Computed values

Formula & System & Method & Remark & Result \\
\hline
hydrogenated amorphous silicon (a-Si:H) containing 10% hydrogen (H12Si108 supercell) & reaction Si-Si + NH3 → Si-NH2 + H-Si of one molecule with one Si-Si bond, at one representative 2.37 Å bond, attacked Si coordinated to 4 Si, leaving Si coordinated to 4 Si at 90°, 96° and 116° to that bond & PBE0-D3(BJ) on r2SCAN+rVV10 geometries & barely checked against measurements; a learned potential made the glass; other bonds change too; probably about 0.2 eV too low, to judge by coupled cluster on molecules; the highest of 2 saddles; includes the molecule's move from another atom, where it may react more easily & ΔE‡ relative to the molecule's lowest minimum beside the bond 0.75 eV \\
otherwise unpassivated Si(001)-(2×1) with Ge in the topmost layer & reaction BH* → B* + H* (decomposition of an adsorbed fragment; the group's H moves to a surface Ge atom that is three or more bonds from its site) bridging neighbouring atoms of two dimers in one row (Ge and Ge), in-plane supercell area 2.36 nm² & rev-vdW-DF2//r2SCAN+rVV10 & r2SCAN+rVV10 missed its lab check on barriers; a lower path may exist; a spin crossing wasn't calculated; a state with two lone dangling bonds may have a lower, spin-polarized form; the reference surface relaxed to a lower form; the surface rearranged as it relaxed & E_a 2.40 eV \\
amorphous Si3N4 with surface densities of 4.3 NH2 and 4.3 NH per nm² & reaction N-H* + ZrCl4 → N-ZrCl3* + HCl, in-plane cell area 1.16 nm² & ωB97M-V//r2SCAN+rVV10 & r2SCAN+rVV10 missed its lab check on barriers; an unconfirmed saddle; its edge-sharing tetrahedra may be unusually reactive; one patch of a glass that a learned potential made; the slab has a lower form & activation barrier relative to the adsorbed state 1.33 eV; ΔE‡ relative to the separated reactants -0.95 eV \\
bare Rh(111) & reaction HfCl4 → HfCl3* + Cl*, 0.99 nm² cell & r2SCAN+rVV10 & this method missed its lab check on barriers; r2SCAN+rVV10's magnetism here may be an artefact & activation barrier relative to the adsorbed state 0.21 eV; ΔE‡ relative to the separated reactants -2.47 eV \\